Computed values

According to PET-OMat-S+D3(BJ) (machine-learned potential), H4MgZnO4 (C2/m) (-0.75% uniaxial strain along [010]) has a lowest optical phonon at the zone centre (negative if imaginary) of 141.9 cm⁻¹.
According to PET-OMat-S (machine-learned potential), TiPtNi (Imm2, #44) has a lowest optical phonon at the zone centre (negative if imaginary) of 135.6 cm⁻¹.
According to PBEsol, HgZnSSe (P3m1) (+0.8% biaxial strain in the (0001) plane) has a lowest optical phonon at the zone centre (negative if imaginary) of 17.83 cm⁻¹.
According to r2SCAN+rVV10, 1T-TaSe2 ((0001) in-plane biaxial strain of -1.5%) has a lowest optical phonon at the zone centre (negative if imaginary) of 151.1 cm⁻¹.
According to LDA, ordered GaP0.5Sb0.5 (P-4m2, #115) has a lowest optical phonon at the zone centre (negative if imaginary) of 68.81 cm⁻¹.
At the PBEsol level, ZrSiO4 (F-43m, #216) (at the lattice parameters of TiSiO4) shows a lowest optical phonon at the zone centre (negative if imaginary) of -217.5 cm⁻¹.
According to PBE+D3(BJ), P-Cu2WS4 ((001) in-plane biaxial strain of +3%) has a lowest optical phonon at the zone centre (negative if imaginary) of 92.05 cm⁻¹ and a mean electronic relative permittivity of 6.229.
At the SevenNet-l3i5 (machine-learned potential) level, ordered AlIn0.5Ga0.5O3 (R3, #146) shows a lowest optical phonon at the zone centre (negative if imaginary) of 159.8 cm⁻¹.
According to LDA, YScAlN3 (P3m1, #156) has a lowest optical phonon at the zone centre (negative if imaginary) of 150.5 cm⁻¹.
At the PBE level, RbAu3O2 (P-3m1, #164) shows a lowest optical phonon at the zone centre (negative if imaginary) of 19.41 cm⁻¹.
According to PBE, Al2NP (P3m1, #156) has a lowest optical phonon at the zone centre (negative if imaginary) of 149.2 cm⁻¹.
At the PET-OMAD-S (machine-learned potential) level, LiVO2 (R-3m, #166) (-1% [0001] uniaxial strain) shows a lowest optical phonon at the zone centre (negative if imaginary) of 288.8 cm⁻¹.
According to LDA, zinc-blende ZnO ((110) in-plane biaxial strain of -1.5%) has a lowest optical phonon at the zone centre (negative if imaginary) of 426.9 cm⁻¹.
According to MACE-MPA-0+D3(BJ) (machine-learned potential), Na2TaNbO6 (R-3) has a lowest optical phonon at the zone centre (negative if imaginary) of -108.7 cm⁻¹.
At the PBEsol level, orthorhombic MgSiN2 (Pna21, #33) ((010) in-plane biaxial strain of +1.2%) shows a lowest optical phonon at the zone centre (negative if imaginary) of 207.3 cm⁻¹ and a mean electronic relative permittivity of 4.440.
At the PBE level, ordered Hg0.5Zn0.5S0.5Te0.5 (P-4m2, #115) shows a lowest optical phonon at the zone centre (negative if imaginary) of 14.02 cm⁻¹.
According to GFN1-xTB (tight binding), In3GaN3As (P3m1, #156) ((11-20) in-plane biaxial strain of +2%) has a lowest optical phonon at the zone centre (negative if imaginary) of 26.81 cm⁻¹.
At the PBEsol level, Ru3Rh (P-6m2, #187) shows a lowest optical phonon at the zone centre (negative if imaginary) of 129.4 cm⁻¹.
At the PBE level, ordered Ta0.5Nb0.5Mo (P2/m, #10) shows a lowest optical phonon at the zone centre (negative if imaginary) of 143.1 cm⁻¹.
At the MACE-MPA-0 (machine-learned potential) level, BiSb (R3m, #160) (+3% [0001] uniaxial strain) (remark: doubtful: it relaxed to a cell whose proportions differ from the given one's by over 8%) shows a lowest optical phonon at the zone centre (negative if imaginary) of 107.9 cm⁻¹.
According to PET-OMat-S (machine-learned potential), W2MoSi6 (C222, #21) ((010) in-plane biaxial strain of -3.6%) has a lowest optical phonon at the zone centre (negative if imaginary) of 145.3 cm⁻¹.
At the PBE level, InP (P63mc, #186) (at the lattice parameters of InAs) shows a lowest optical phonon at the zone centre (negative if imaginary) of 55.53 cm⁻¹.
At the PET-OMAD-S (machine-learned potential) level, ordered SnZnSe1.5Te0.5 (P4/mmm, #123) shows a lowest optical phonon at the zone centre (negative if imaginary) of -71.36 cm⁻¹.
At the PBE level, LiH2OCl (Cmcm, #63) shows a lowest optical phonon at the zone centre (negative if imaginary) of 89.99 cm⁻¹.